First-principles data

CoNi2Pt2 (space group C2/m) by r2SCAN+rVV10 -> magnetic moment 0.9 μB/atom
Hf8Ti3Ta5Al12 (space group Cmm2) by r2SCAN -> density 9.41 g/cm³, decomposition energy (negative if stable) -1 meV/atom, cohesion energy 5.72 eV per atom, Fermi-level density of states 0.41 per eV per atom
Nb3V5O20 (space group P4/n) by r2SCAN+U -> computed lowest direct bandgap 1.37 eV
SrSnN2 (space group R-3m) by r2SCAN+rVV10 -> cell volume per atom 14 Å³ per atom
Mg2FeGaAl2O8 (space group Imm2), temperature: 300 by HSE06 (remark: without scattering by spins) -> κph at room temperature along the most thermally conductive direction, from the BTE at the HSE06 level 34.74 W m-1 K-1, average lattice thermal conductivity without isotope scattering at room temperature from the Boltzmann transport equation using HSE06 33.40 W m-1 K-1, HSE06 lattice thermal conductivity in the a direction at room temperature from the phonon BTE 31.97 W m-1 K-1, b-axis lattice thermal conductivity at room temperature (HSE06, phonon BTE) 31.98 W m-1 K-1, κL along c at room temperature (HSE06, phonon BTE) 34.74 W m-1 K-1
Ca2ScIn2GaO8 (space group P21/m), wavelength: 193, thickness: 2000, diameter: 80, bias: 5, gap: HSE06, bands: semilocal by a photodiode's simulation (drift-diffusion, with HSE06's gap and AMSET on r2SCAN's bands) -> photodetector bandwidth 6.19 GHz, QE (λ = 193 nm) 100 %, bandwidth-efficiency product (BEP) 6.19 GHz, J_sat 753.4 A/cm²
In2TeS4 (space group I4/m) by HSE06+D3 -> heat of formation -0.5 eV per atom
KTmO2 (space group P63/mmc), wavelength: 213, thickness: 1200, diameter: 40, bias: 3, gap: HSE06, bands: semilocal by a photodiode's simulation (drift-diffusion, with HSE06's gap and AMSET on r2SCAN's bands) -> photodetector bandwidth 7.73 GHz, QE (λ = 213 nm) 99 %, bandwidth-efficiency product (BEP) 7.67 GHz, J_sat 1826.6 A/cm²
PtInTaO6 (space group P42nm), (211) slab by r2SCAN (remark: may be polar) -> E_surf 1.6 J m⁻²
Ni3As2Se (space group P63/mmc) by r2SCAN -> heat of formation -0.3 eV per atom
Sc4AsTe3 (space group Cmmm), (201) slab by r2SCAN -> work function 3.4 eV
BeTaN2 (space group P63mc) by r2SCAN -> cell volume per atom 9 Å³ per atom